DFT results

G0W0 with spin-orbit coupling gives Tl3InCl4 (#229) a theoretical bandgap of 2.31 eV.
HSE06 predicts that Ca2YH2F5 (#44) has a theoretical bandgap of 3.74 eV.
r2SCAN gives ZnV2TeO8 (#81) a theoretical bandgap of 3.49 eV.
r2SCAN predicts that LiSrH2I (#107) has a theoretical bandgap of 3.97 eV.
DD-r2SCANH with spin-orbit coupling gives Sr3MoO6 (#148) a theoretical bandgap of 4.63 eV.
r2SCAN predicts that WRe2Al (#225) has a theoretical bandgap of 0.00 eV.
DD-r2SCANH with spin-orbit coupling predicts that tetragonal LiYO2 (#141) has a theoretical bandgap of 7.32 eV.
rev-vdW-DF2 predicts that ε-HfH2 (#139) has a theoretical bandgap of 0.00 eV.
r2SCAN+D4 predicts that Si2OBr2 (#12) has a theoretical bandgap of 1.01 eV.
r2SCAN+rVV10 gives rock-salt BaTe (#225) a theoretical bandgap of 1.91 eV.
HSE06 gives In2O2(CO3) (P1) a theoretical bandgap of 3.51 eV.
r2SCAN+rVV10 gives MgGa2Te4 (#111) a theoretical bandgap of 1.07 eV.
HSE06 gives beta-K2CO3 a theoretical bandgap of 5.79 eV.
DD-RSH-CAM with spin-orbit coupling predicts that GeAs2 (#62) has a theoretical bandgap of 0.46 eV. In experiments on GeAs2 (orthorhombic GeAs2 type, Pbam), the band gap is 1.06 eV.
GW (G₀W₀@r2SCAN) gives CaRh2O4 (#59) a theoretical bandgap of 2.69 eV.
HSE06+D3 predicts that NaCuZn3Te4 (#186) has a theoretical bandgap of 2.06 eV.
HSE06 predicts that Cs5Hg6Sn5F29 (P2/m) has a theoretical bandgap of 3.49 eV.
PBE gives KN3 (#166) a theoretical bandgap of 4.16 eV.
HSE06 predicts that Ca2TiO4 (#55) has a theoretical bandgap of 4.41 eV.
PBEsol gives B1 MgSe a theoretical bandgap of 1.77 eV. As measured, MgSe (zinc blende, F-43m) has a band gap of 4.05 eV (300 K).
r2SCAN predicts that Nb2Co2GaSb (P-4m2) has a theoretical bandgap of 0.57 eV.
HSE06 predicts that Cs3BiBr6 (#15) has a theoretical bandgap of 3.98 eV.
HSE06 predicts that Bi2Te3 (#12) has a theoretical bandgap of 0.93 eV. In the lab, Bi2Te3 (R-3m) shows a band gap of 0.14 eV (300 K, optical absorption).
optB86b-vdW gives AuGeP (#160) a theoretical bandgap of 0.62 eV.